r²SCAN+rVV10 run on C16H22O2 [P-1] finished: nearest-neighbour bond length d(H–O) = 0.98 angstrom, nearest-neighbour bond length d(C–H) = 1.09 angstrom, NN C–C separation = 1.39 angstrom, nearest-neighbour bond length d(C–O) = 1.42 angstrom
r²SCAN+rVV10 run on TaCs2I6 [Fm-3m] finished: abs(m_spin) on Ta (SOC) = 0.68 Bohr magnetons, total spin mag. moment incl. SO coupling = 0.98 μB per formula unit
r2SCAN meta-GGA run on Egyptian blue (CaCuSi4O10) finished: Pugh ratio (K/G) = 2.62, longitudinal speed of sound = 7.34 km/s, transverse sound velocity = 3.69 km/s, average sound velocity = 4.14 km/s, characteristic Debye temperature Θ = 529 K, minimum lattice thermal conductivity = 1.5 W/(m·K)
r²SCAN+U run on MnBi2Ba3O9 [P-3m1] finished: net spin moment = 0.00 μ_B/atom
r²SCAN+rVV10 shifted to the HSE06 gap run on C5H9N2O8Yb [C2221] finished: n(0) = 1.53, clamped-ion dielectric permittivity ε(∞) = 2.36, optical constant n at 589 nm = 1.55, optical anisotropy Δn in the long-wavelength limit = 0.052, birefringence (λ = 589 nm) = 0.054, V-number = 69
r2SCAN meta-GGA run on SnAg2BaF8 [P2/m] finished: cell volume per atom = 16.0 A^3/atom
r2SCAN meta-GGA run on AuNbHf [P4/nmm] finished: modulus of elasticity in shear = 56.6 GPa, Young's modulus (Y) = 152 GPa, transverse contraction ratio = 0.34, theoretical density = 13.7 g cm⁻³, B = 158 GPa, universal anisotropic index = 0.13
r²SCAN+rVV10 run on Y5Bi4Se [I4/m] finished: product of resistivity and electron mean free path along the least favourable axis = 37.9 ×10⁻¹⁶ Ω m²